Crystal; Symmetry; System; Theory; Remark; Result
Mn2GeSe4; I-42m, #121; -; PET-OMat-S (machine-learned potential); doubtful: it relaxed to a cell whose proportions differ from the given one's by over 8%; formation enthalpy -0.35 eV atom⁻¹
AgC5N6H3; P2_1/c, #14; [001] axis strained uniaxially by -1.2%; PBEsol; -; "lowest optical phonon frequency at Γ (imaginary shown as negative) 20.76 cm^-1; average ε_∞ 4.052; isotropically averaged refractive index n(λ → ∞) 2.013"